Simulation summary

MgPbO₂I₂ (space group Pmm2, #25) by PBE+D3(BJ) => near-Fermi-level density of states (DOS, window half-width ≈ 0.2 eV) 0.465 states/eV per atom
Ti₂VCu₃ (space group P3m1, #156), P = 4 GPa by r2SCAN meta-GGA => near-Fermi-level density of states (DOS, window half-width ≈ 0.2 eV) 0.898 states/eV per atom
Al₂RuFeO₆ (space group R3, #146) by WC (remark: doubtful: the average over energy may be far from the value at the Fermi level itself, and can even change the other way) => near-Fermi-level density of states (DOS, window half-width ≈ 0.2 eV) 0.724 states/eV per atom, spin polarization P close to the Fermi level -9.05 %
Ni4HgGe (space group P-6m2) by LAK => near-Fermi-level density of states (DOS, window half-width ≈ 0.2 eV) 0.661 states/eV per atom
In₂CeAs₂ (space group P3̄m1, #164) by PW91 (remark: doubtful) => near-Fermi-level density of states (DOS, window half-width ≈ 0.2 eV) 2.084 states/eV per atom
NbBGe₂ (space group R3m, #160) by DFT (PBE) => near-Fermi-level density of states (DOS, window half-width ≈ 0.2 eV) 0.335 states/eV per atom, average Fermi velocity 6.495 10⁵ m/s
Pt3NiSi4 (space group Pm), +3% biaxial strain in the (001) plane by WC => near-Fermi-level density of states (DOS, window half-width ≈ 0.2 eV) 0.254 states/eV per atom
Ca₂AgSn (space group Amm2, #38) by DFT (PBE) => near-Fermi-level density of states (DOS, window half-width ≈ 0.2 eV) 0.480 states/eV per atom, average Fermi velocity 4.329 10⁵ m/s
PdAuSn₈ (space group C222, #21) by r2SCAN meta-GGA (remark: doubtful: the k-mesh, or the interpolation on it, may be too coarse) => near-Fermi-level density of states (DOS, window half-width ≈ 0.2 eV) 0.367 states/eV per atom
La₂NiSi₆ (space group Amm2, #38) by DFT (PBE) => near-Fermi-level density of states (DOS, window half-width ≈ 0.2 eV) 0.356 states/eV per atom
L12 VIr₃, using the VPt₃ cell parameters by DFT-LDA => near-Fermi-level density of states (DOS, window half-width ≈ 0.2 eV) 0.604 states/eV per atom, average Fermi velocity 4.486 10⁵ m/s
CrZn₃Tl₂Se₄ (space group P4̄m2, #115) by DFT-LDA => near-Fermi-level density of states (DOS, window half-width ≈ 0.2 eV) 0.439 states/eV per atom, spin polarization P close to the Fermi level -6.50 %, highest spin magnetic moment among all atomic sites 3.296 Bohr magnetons
ordered TiSi₀.₅Ge₁.₅ (space group C2, #5) by r2SCAN meta-GGA => near-Fermi-level density of states (DOS, window half-width ≈ 0.2 eV) 0.335 states/eV per atom
AuCr₂RuO₄ (space group C2/m, #12) by r2SCAN meta-GGA (remark: not the ground state) => near-Fermi-level density of states (DOS, window half-width ≈ 0.2 eV) 0.301 states/eV per atom, spin polarization P close to the Fermi level -25.56 %, highest spin magnetic moment among all atomic sites 2.900 Bohr magnetons
Mo₃Os (space group Pm3̄n, #223), using the Nb₃Os cell parameters by PBEsol+SOC => near-Fermi-level density of states (DOS, window half-width ≈ 0.2 eV) 1.228 states/eV per atom
Ta₂NbCrN₄ (space group P3m1, #156) by AM05 (remark: doubtful) => near-Fermi-level density of states (DOS, window half-width ≈ 0.2 eV) 0.534 states/eV per atom